In4Se3S (P3m1), substitutional cadmium on the indium site (CdIn) (site 1 of 4), 1 in 16
functional: MACE-MPA-0 (machine-learned potential)
remark: doubtful: it includes the strain energy of another functional's geometry
substitution energy: 0.61 eV